Q: What does r2SCAN+rVV10//rev-vdW-DF2 give for Mo(N(CH3)2)4 adsorbed on Si-terminated tetragonal MoSi2(112) (remark: the same calculation in rev-vdW-DF2 missed its lab check on binding energies; some starts fell apart, so it may be short-lived)?
A: The harmonic free energy of adsorption at 10 Pa and 200 °C is -0.30 eV, the harmonic free energy of adsorption at 10 Pa and 300 °C is 0.02 eV and the harmonic free energy of adsorption at 10 Pa and 400 °C is 0.33 eV.

Task: estimate the RPBE//rev-vdW-DF2 result for HI adsorbed on Co/Si-terminated CoSi(100) (remark: the same calculation in rev-vdW-DF2 missed its lab check on binding energies).
Answer: harmonic free energy of adsorption at 10 Pa and 200 °C 0.82 eV, harmonic free energy of adsorption at 10 Pa and 300 °C 1.04 eV and harmonic free energy of adsorption at 10 Pa and 400 °C 1.25 eV